First-principles data

- Si(001)-(2×1):Cl at an in-plane strain of −1.5%, reaction SiH4(g) + Cl* → H* + SiH3Cl(g) (exchange with a surface group; the two bonds swap partners) at a surface Si atom, 2.29 nm² cell: ωB97M-V//r2SCAN+rVV10 with a CCSD(T) cluster correction (remark: not checked against measurements) adsorption energy before reaction (negative if bound) -0.15 eV, reaction energy (from the separated reactants to the separated products) -0.04 eV, reaction energy (from the separated reactants to the adsorbed products, before desorption) 0.02 eV
- amorphous SiO2 slab with an areal density of 4.1 OH per nm², etch step (*O)SiF3 + HF(g) → *OH + SiF4(g) (HF breaking the last Si-O back bond; once the site has reacted with 2 HF), at a site where one Si atom starts bonded to F at 1.56, F at 1.57, F at 1.57, O at 1.60 Å, 1.45 nm² cell: RPBE//r2SCAN+rVV10 (remark: not checked against measurements; one patch of a glass that a learned potential made; one site of one small amorphous model; the surface is metastable, as it has a lower form) adsorption energy before reaction (negative if bound) -0.26 eV, reaction energy (from the separated reactants to the separated products) -0.34 eV, reaction energy (from the separated reactants to the separated products, at the best site found) -0.47 eV, reaction energy (from the separated reactants to the adsorbed products, before desorption) -0.30 eV
- β-Si3N4 (0001) surface with NH2 and NH densities of 6.0 and 6.0 nm⁻², respectively, reaction Mo(CO)6 → Mo(CO)5* + CO (neutral ligand's displacement), 1.50 nm² cell: rev-vdW-DF2//r2SCAN+rVV10 (remark: not checked against measurements) adsorption energy before reaction (negative if bound) -0.33 eV, reaction energy (from the separated reactants to the separated products) 0.43 eV, reaction energy (from the separated reactants to the separated products, at the best site found) 0.19 eV, reaction energy (from the separated reactants to the adsorbed products, before desorption) 0.32 eV, desorption energy of the gaseous product 0.11 eV
- (2×1)-reconstructed Si0.5Ge0.5(100) surface with each dimer atom terminated by one hydrogen atom, etch step (*Ge)2(*GeH)SiH + H2O(g) → (*Ge)(*GeH)SiH(OH) + *GeH (H2O breaking the Si-Ge back bond), at the Si that starts bonded to H at 1.49, Ge at 2.38, Ge at 2.39 and Ge at 2.45 Å, whose 2.39 Å bond breaks, 1.22 nm² cell: HSE06-D3(BJ)//r2SCAN+rVV10 with a ωB97M-V cluster correction (remark: not checked against measurements; one random arrangement of the alloy) adsorption energy before reaction (negative if bound) -0.24 eV, reaction energy (from the separated reactants to the product) -0.05 eV